{"compound": "polar orthorhombic (Pca21) ZrO2 with Sr on 3.12% of the cation sites and compensating vacancies on 1.56% of the O sites", "system": "clamped to the polar phase's (111) plane at +2% biaxial strain, in its own lowest orientation, one quasi-random Zr31SrO63 cell", "method": "DFT (PBEsol)", "remark": "not checked against measurements", "ΔE relative to the polar Pca2_1 film [meV per formula unit]": 0.0}
{"compound": "polar orthorhombic (Pca21) HfO2", "system": "clamped to the polar phase's (111) plane at +3% biaxial strain, in its own lowest orientation", "method": "r2SCAN meta-GGA", "remark": "not checked against measurements", "ΔE relative to the polar Pca2_1 film [meV per formula unit]": 0.0}
{"compound": "Hf₀.₅Zr₀.₅O₂:Ca (Pca2₁, 3.12% cation-site substitution, 1.56% of O sites vacant for charge balance)", "system": "Zr₁₆Hf₁₅CaO₆₃ SQS supercell, one configuration, matched to the polar phase's (001) plane at +3% biaxial strain, own lowest-energy orientation", "method": "HSE06 on r²SCAN+rVV10 geometries", "remark": "not checked against measurements", "ΔE relative to the polar Pca2_1 film [meV per formula unit]": -24.9}
{"compound": "HfO₂ in the tetragonal P42/nmc phase with 6.25% titanium substitution on the cation sublattice", "system": "Hf₃₀Ti₂O₆₄ SQS supercell, one configuration, matched to the polar phase's (111) plane at -1% biaxial strain, own lowest-energy orientation", "method": "DFT-LDA", "remark": "the same calculation in r2SCAN+rVV10 missed its lab check; the tetragonal cell is distorted, and is tetragonal only on average", "ΔE relative to the polar Pca2_1 film [meV per formula unit]": 46.7}
{"compound": "polar o-HfO₂ with 6.25% of the cations replaced by Si", "system": "Hf₃₀Si₂O₆₄ SQS supercell, one configuration, matched to the polar phase's (111) plane at 0% biaxial strain, own lowest-energy orientation", "method": "DFT (PBEsol)", "remark": "not checked against measurements", "ΔE relative to the polar Pca2_1 film [meV per formula unit]": 0.0}
{"compound": "polar o-ZrO₂ with 6.25% of the cations replaced by Ti", "system": "Zr₃₀Ti₂O₆₄ SQS supercell, one configuration, matched to the polar phase's (111) plane at -3% biaxial strain, own lowest-energy orientation", "method": "DFT-LDA", "remark": "not checked against measurements", "ΔE relative to the polar Pca2_1 film [meV per formula unit]": -0.8}
{"compound": "tetragonal (P42/nmc) ZrO2 with Ba on 3.12% of the cation sites and compensating vacancies on 1.56% of the O sites", "system": "clamped to the polar phase's (001) plane at +1% biaxial strain, in its own lowest orientation, one quasi-random Zr31BaO63 cell", "method": "DFT (PBEsol)", "remark": "the same calculation in r2SCAN+rVV10 missed its lab check; the tetragonal cell is distorted, and is tetragonal only on average", "ΔE relative to the polar Pca2_1 film [meV per formula unit]": 26.9}
{"compound": "antipolar orthorhombic (Pbca) ZrO2 with Sc on 6.25% of the cation sites and compensating vacancies on 1.56% of the O sites", "system": "clamped to the polar phase's (001) plane at +2% biaxial strain, in its own lowest orientation, one quasi-random Zr30Sc2O63 cell", "method": "DFT (PBEsol)", "remark": "not checked against measurements", "ΔE relative to the polar Pca2_1 film [meV per formula unit]": -17.0}
{"compound": "Si-doped antipolar orthorhombic Pbca Hf₀.₅Zr₀.₅O₂ with 6.25% of the cation sites occupied by Si", "system": "Hf₁₅Zr₁₅Si₂O₆₄ SQS supercell, one configuration, matched to the polar phase's (111) plane at 0% biaxial strain, own lowest-energy orientation", "method": "DFT-LDA", "remark": "not checked against measurements", "ΔE relative to the polar Pca2_1 film [meV per formula unit]": 10.7}
{"compound": "Hf₀.₅Zr₀.₅O₂ in the tetragonal P42/nmc structure with Gd replacing 6.25% of the cations, charge-balanced by vacancies on 1.56% of the O sites", "system": "Hf₁₅Zr₁₅Gd₂O₆₃ SQS supercell, one configuration, matched to the polar phase's (001) plane at +1% biaxial strain, own lowest-energy orientation", "method": "r²SCAN+rVV10", "remark": "this method missed its lab check; the tetragonal cell is distorted, and is tetragonal only on average", "ΔE relative to the polar Pca2_1 film [meV per formula unit]": 28.6}
{"compound": "tetragonal (P42/nmc) ZrO2 with Gd on 6.25% of the cation sites and compensating vacancies on 1.56% of the O sites", "system": "clamped to the polar phase's (001) plane at +3% biaxial strain, in its own lowest orientation, one quasi-random Zr30Gd2O63 cell", "method": "DFT-LDA", "remark": "the same calculation in r2SCAN+rVV10 missed its lab check; the tetragonal cell is distorted, and is tetragonal only on average", "ΔE relative to the polar Pca2_1 film [meV per formula unit]": -5.6}
{"compound": "antipolar Pbca-ZrO₂ with 6.25% of the host cations replaced by yttrium and 6.25% by tantalum", "system": "Zr₂₈Y₂Ta₂O₆₄ SQS supercell, one configuration, matched to the polar phase's (001) plane at 0% biaxial strain, own lowest-energy orientation", "method": "DFT-LDA", "remark": "not checked against measurements", "ΔE relative to the polar Pca2_1 film [meV per formula unit]": -13.2}
{"compound": "ZrO₂ in the tetragonal P42/nmc structure with Y replacing 6.25% of the cations, charge-balanced by vacancies on 1.56% of the O sites", "system": "Zr₃₀Y₂O₆₃ SQS supercell, one configuration, matched to the polar phase's (001) plane at +2% biaxial strain, own lowest-energy orientation", "method": "HSE06 on r²SCAN+rVV10 geometries", "remark": "the same calculation in r2SCAN+rVV10 missed its lab check; the tetragonal cell is distorted, and is tetragonal only on average", "ΔE relative to the polar Pca2_1 film [meV per formula unit]": -5.8}
{"compound": "polar o-Hf₀.₅Zr₀.₅O₂ with 6.25% of the cations replaced by Ti", "system": "Hf₁₅Zr₁₅Ti₂O₆₄ SQS supercell, one configuration, matched to the polar phase's (001) plane at -3% biaxial strain, own lowest-energy orientation", "method": "r²SCAN+rVV10", "remark": "not checked against measurements", "ΔE relative to the polar Pca2_1 film [meV per formula unit]": -61.9}
{"compound": "Al-doped antipolar orthorhombic Pbca Hf₀.₅Zr₀.₅O₂ with 6.25% Al on the cation sites and 1.56% charge-compensating O vacancies on the O sites", "system": "Hf₁₅Zr₁₅Al₂O₆₃ SQS supercell, one configuration, matched to the polar phase's (111) plane at -2% biaxial strain, own lowest-energy orientation", "method": "r2SCAN meta-GGA", "remark": "not checked against measurements; the polar phase is strongly distorted", "ΔE relative to the polar Pca2_1 film [meV per formula unit]": 12.9}
{"compound": "polar orthorhombic (Pca21) HfO2 with Sr on 3.12% of the cation sites and compensating vacancies on 1.56% of the O sites", "system": "clamped to the polar phase's (001) plane at -3% biaxial strain, in its own lowest orientation, one quasi-random Hf31SrO63 cell", "method": "DFT (PBEsol)", "remark": "not checked against measurements", "ΔE relative to the polar Pca2_1 film [meV per formula unit]": -60.2}
{"compound": "polar o-Hf₀.₅Zr₀.₅O₂ with 6.25% of the cations replaced by Ce", "system": "Hf₁₅Zr₁₅Ce₂O₆₄ SQS supercell, one configuration, matched to the polar phase's (001) plane at +1% biaxial strain, own lowest-energy orientation", "method": "HSE06 on r²SCAN+rVV10 geometries", "remark": "not checked against measurements", "ΔE relative to the polar Pca2_1 film [meV per formula unit]": -4.1}
{"compound": "Hf₀.₅Zr₀.₅O₂:Sc (Pca2₁, 6.25% cation-site substitution, 1.56% of O sites vacant for charge balance)", "system": "Hf₁₅Zr₁₅Sc₂O₆₃ SQS supercell, one configuration, matched to the polar phase's (111) plane at -3% biaxial strain, own lowest-energy orientation", "method": "DFT (PBEsol)", "remark": "not checked against measurements", "ΔE relative to the polar Pca2_1 film [meV per formula unit]": -1.5}
{"compound": "Y-doped antipolar orthorhombic Pbca Hf₀.₅Zr₀.₅O₂ with 6.25% Y on the cation sites and 1.56% charge-compensating O vacancies on the O sites", "system": "Hf₁₅Zr₁₅Y₂O₆₃ SQS supercell, one configuration, matched to the polar phase's (001) plane at +2% biaxial strain, own lowest-energy orientation", "method": "HSE06 on r²SCAN+rVV10 geometries", "remark": "not checked against measurements", "ΔE relative to the polar Pca2_1 film [meV per formula unit]": -11.5}
{"compound": "HfO₂ in the tetragonal P42/nmc structure with Ca replacing 3.12% of the cations, charge-balanced by vacancies on 1.56% of the O sites", "system": "Hf₃₁CaO₆₃ SQS supercell, one configuration, matched to the polar phase's (001) plane at 0% biaxial strain, own lowest-energy orientation", "method": "DFT (PBEsol)", "remark": "the same calculation in r2SCAN+rVV10 missed its lab check", "ΔE relative to the polar Pca2_1 film [meV per formula unit]": 60.4}
{"compound": "antipolar orthorhombic (Pbca) Hf0.5Zr0.5O2 with Mg on 3.12% of the cation sites and compensating vacancies on 1.56% of the O sites", "system": "clamped to the polar phase's (111) plane at 0% biaxial strain, in its own lowest orientation, one quasi-random Zr16Hf15MgO63 cell", "method": "r²SCAN+rVV10", "remark": "not checked against measurements", "ΔE relative to the polar Pca2_1 film [meV per formula unit]": -12.2}
{"compound": "Mg-doped antipolar orthorhombic Pbca HfO₂ with 3.12% Mg on the cation sites and 1.56% charge-compensating O vacancies on the O sites", "system": "Hf₃₁MgO₆₃ SQS supercell, one configuration, matched to the polar phase's (111) plane at +1% biaxial strain, own lowest-energy orientation", "method": "DFT (PBEsol)", "remark": "not checked against measurements", "ΔE relative to the polar Pca2_1 film [meV per formula unit]": -7.9}
{"compound": "polar orthorhombic (Pca21) ZrO2 with Ge on 6.25% of the cation sites", "system": "clamped to the polar phase's (001) plane at -1% biaxial strain, in its own lowest orientation, one quasi-random Zr30Ge2O64 cell", "method": "r²SCAN+rVV10", "remark": "not checked against measurements", "ΔE relative to the polar Pca2_1 film [meV per formula unit]": 0.0}
{"compound": "Ba-doped antipolar orthorhombic Pbca HfO₂ with 3.12% Ba on the cation sites and 1.56% charge-compensating O vacancies on the O sites", "system": "Hf₃₁BaO₆₃ SQS supercell, one configuration, matched to the polar phase's (111) plane at +2% biaxial strain, own lowest-energy orientation", "method": "DFT-LDA", "remark": "not checked against measurements", "ΔE relative to the polar Pca2_1 film [meV per formula unit]": -6.8}